Simulation summary

Calculations on an inhibitor layer of butyltrihydroxysilane (bound by Si(nBu)(OH)3 → SiC4H11O3* + ½ H2) on clean Cu(111) (1.48 nm² cell) with RPBE//r2SCAN+rVV10 (remark: r2SCAN+rVV10 missed its lab check on layers' densities and losses) yield a reaction energy per added molecule (from 4 to 4.7 per nm²) of 0.99 eV, a reaction energy per added molecule (from 4.7 to 5.4 per nm²) of 2.79 eV and a reaction energy per added molecule (from 5.4 to 6.1 per nm²) of 7.17 eV.
With r2SCAN+rVV10, we obtain for an inhibitor layer of ethanol (bound by EtOH + OH* → C2H5O* + H2O) on a-HfO2 slab with 6.7 surface OH per nm² (1.19 nm² cell) (remark: this method missed its lab check on layers' densities and losses; one patch of a glass that a learned potential made) a reaction energy per added molecule (from 5 to 5.9 per nm²) of 0.05 eV and a reaction energy per added molecule (from 5.9 to 6.7 per nm²) of 1.09 eV.
Calculations on an inhibitor layer of tris(dimethylamino)(methyl)silane (bound by SiMe(NMe2)3 + H* → SiC5H15N2* + C2H7N) on a-Al2O3 slab with 7.2 surface OH per nm² (1.11 nm² cell) with rev-vdW-DF2//r2SCAN+rVV10 (remark: r2SCAN+rVV10 missed its lab check on layers' densities and losses; one patch of a glass that a learned potential made; the full layer is bonded otherwise than a lone molecule; the slab has a lower form) yield a reaction energy per added molecule (from 0.9 to 1.8 per nm²) of -1.23 eV and a reaction energy per added molecule (from 1.8 to 2.7 per nm²) of -0.05 eV.
With r2SCAN+rVV10, we obtain for an inhibitor layer of aniline (bound by aniline → C6H6N* + H*, opening a bond of the surface) on dried a-SiO2 substrate with strained Si exposed at the surface and free OH at 1.4 groups/nm² (1.45 nm² cell) (remark: this method missed its lab check on layers' densities and losses; one patch of a glass that a learned potential made; sensitive to the site; the slab has a lower form) a reaction energy per added molecule (from 0 to 0.7 per nm²) of -2.66 eV.
Calculations on an inhibitor layer of 1-octanethiol (bound by OctSH → C8H17S* + ½ H2) on clean W(110) (1.48 nm² cell) with rev-vdW-DF2//r2SCAN+rVV10 (remark: r2SCAN+rVV10 missed its lab check on layers' densities and losses) yield a reaction energy per added molecule (from 0 to 0.7 per nm²) of -2.97 eV, a reaction energy per added molecule (from 0.7 to 1.3 per nm²) of -3.06 eV, a reaction energy per added molecule (from 1.3 to 2 per nm²) of -2.83 eV, a reaction energy per added molecule (from 2 to 2.7 per nm²) of -2.51 eV, a reaction energy per added molecule (from 2.7 to 3.4 per nm²) of -2.65 eV and a reaction energy per added molecule (from 3.4 to 4 per nm²) of -3.31 eV.
With optB88-vdW//r2SCAN+rVV10, we obtain for an inhibitor layer of butylphosphonic acid (bound by BuPO3H2 → PC4H10O3* + ½ H2) on clean Mo(110) (1.54 nm² cell) (remark: r2SCAN+rVV10 missed its lab check on layers' densities and losses) a reaction energy per added molecule (from 3.9 to 4.6 per nm²) of -3.29 eV and a reaction energy per added molecule (from 4.6 to 5.2 per nm²) of -2.11 eV.